Simulation summary

- V_O in low-density a-InGaZnO₄ (5.53 g/cm³), avg. over sites: r2SCAN + transition-state theory (remark: a learned potential made the glass; not checked against measurements) log10(k/s⁻¹) for the lowest-barrier vacancy jump at 100 °C, q = +2 4.2, log10(k/s⁻¹) for the lowest-barrier vacancy jump at 250 °C, q = +2 6.7, log10(k/s⁻¹) for the lowest-barrier vacancy jump at 400 °C, q = +2 8.1